Simulation summary

When a Fe atom occupying an Al lattice site in α-aluminium fluoride is calculated with hybrid DFT (HSE06) (remark: a charge may not be stable; a further charge may be stable; the carriers may be the host's own; this method missed its lab check), the maximum stable charge state is 2 e.
When the gas-phase reaction WF6 + HOSiH2OSiH2OH → W(OSiH2OSiH2OH)F5 + HF (second reactant: a molecular model of a pair of neighbouring silanols; surface modeled: silica) is calculated with r2SCAN-D4//ωB97X-D3(BJ) (remark: not checked against measurements), the enthalpy change of the reaction at 298 K is -14.8 kJ/mol.
When the gas-phase reaction CdMe2 + NH3 → CdMe(NH2) + CH4 is calculated with ωB97M(2)//PBE0-D3(BJ) (remark: not checked against measurements), the reaction enthalpy ΔH_r at T = 298 K is -21.4 kJ/mol.
We ran PBE0-D3(BJ)//ωB97X-D3(BJ) on the gas-phase dissociative electron attachment e⁻ + VH → V + H⁻ (remark: not checked against measurements; a ground state's spin is unsure) and found that its 0 K thermochemical threshold energy is 2.25 eV.
When the CCHCHCC adsorbate on the Al/Ni-terminated NiAl(110) facet is calculated with rev-vdW-DF2, the Bader charge on the adsorbate (net) is -2.12 e, the ΔΦ_ads at an area of 0.94 nm² per adsorbate is -0.49 eV and the highest harmonic wavenumber of the adsorbate is 3071 cm-1.
We ran ωB97M-V//ωB97X-D3(BJ) on gaseous Si(GeH3)Cl3 (name: trichloro(germyl)silane) and found that its Cl 3p AO contribution to the ionized MO (vertical ionization) is 44 %, its Ge 4p AO contribution to the ionized MO (vertical ionization) is 29 %, its H 1s AO contribution to the ionized MO (vertical ionization) is 8 %, its Si 3p AO contribution to the ionized MO (vertical ionization) is 8 %, its fraction of the orbital vacated by vertical ionization not spanned by the occupied free-atom shells is 5 % and its root-mean-square radius of the orbital emptied on vertical ionisation is 2.2 Å.
When BuSH adsorbed on bare α-MoO3(010) (coverage 0.77 per nm², intact) is calculated with HSE06-D3//r2SCAN+rVV10 (remark: not checked against measurements; the gap nearly closes, so it's sensitive to the cell and method), the binding energy to the surface (negative if bound) is -0.46 eV.
We ran a collision-limit estimate on r2SCAN-D4//PBE0-D3(BJ) on the gas-phase reaction ZnCl(hmds) → ZnCl + hmds (hmds: bis(trimethylsilyl)amido) (remark: not checked against measurements) and found that its log10 of the upper limit to the high-pressure-limit rate constant (s⁻¹) at 200 °C is -20.5, its log10 of the upper limit to the high-pressure-limit rate constant (s⁻¹) at 300 °C is -13.5 and its log10 of the upper limit to the high-pressure-limit rate constant (s⁻¹) at 400 °C is -8.6.
We ran HSE06 on r2SCAN geometries on an O atom (bonded to 2 In and 2 Zn; 3.21 Å from the defect) at interstitial H (charge +1; as a hydroxyl; nearest metals Zn at 2.5 Å, In at 2.7 Å, Ga at 2.8 Å, Ga at 3.0 Å and In at 3.1 Å) in amorphous In-Ga-Zn oxide (In:Ga:Zn = 3:1:2) (remark: such values missed their lab check; a learned potential made the glass; the structure isn't a minimum in HSE06) and found that its ¹⁷O quadrupole coupling constant (C_Q) is 3.81 MHz.
We ran DFT (LDA) on charge-compensated Mg-doped tetragonal Hf0.5Zr0.5O2 (P42/nmc) with Mg on 6.25% of cation sites and vacancies on 3.12% of O sites (0 GPa, Hf15Zr15Mg2O62 quasirandom supercell, single configuration) (remark: not checked against measurements) and found that its ⟨ε_∞⟩ is 5.22.
When the ionizing electron–TiF4(AsH3) collision producing TiF4 + AsH3⁺ + 2e in the gas phase is calculated with r2SCAN-D4//ωB97X-D3(BJ) (remark: not checked against measurements), the 0 K thermochemical threshold energy is 9.85 eV.
We ran hybrid DFT (HSE06) on substitutional Zn neighboring substitutional Sb in silicon (Si) (charge 0, spin 1/2, about Cs symmetry, nucleus: Si with 4 Si at 2.35 to 2.36 Å, 3.79 Å from the atom with the most spin, mean of 2 alike, the higher in isotropic coupling's size of 2 such) (remark: probably depends on the cell's size) and found that its ∫(ρ↑ − ρ↓) dV over the atom's Voronoi cell is 0.018 electrons, its s contribution to the site's PAW-sphere spin magnetisation is 0.001 electrons, its spin-up minus spin-down p occupation in the atom's PAW sphere is 0.009 electrons and its d-orbital spin population in the atom's PAW sphere is 0.001 electrons.